Computed values

With anisotropic Eliashberg theory in r²SCAN, we obtain for Pd3B [Pnma] an anisotropic Eliashberg T_c (r2SCAN) of 0.0 K.

With anisotropic Eliashberg theory in r²SCAN, we obtain for Ti4NbCN4 [I4/mmm] an anisotropic Eliashberg T_c (r2SCAN) of 15.3 K.

With anisotropic Eliashberg theory in r²SCAN, we obtain for Co3BeSi4 [R3m] an anisotropic Eliashberg T_c (r2SCAN) of 4.9 K.

With anisotropic Eliashberg theory in r²SCAN, we obtain for Ti4ZnSi2B4 [Cmmm] an anisotropic Eliashberg T_c (r2SCAN) of 0.2 K.